compound; symmetry; system; theory; remark; mean electron effective mass [m_e]
thortveitite-type Y2Si2O7; -; -; DFT (PBEsol); -; 0.51
orthorhombic TiLi4O4; No. 63; +1% uniaxial strain along [001], other dimensions held; DFT (LDA); doubtful: the k-points may have missed a band edge, or a crossing of bands; 3.84